Computed values

Calculations on the (101) surface plane of orthorhombic Sc3Cu [Pnma] with r2SCAN meta-GGA yield a specific surface energy of 1.52 J/m2.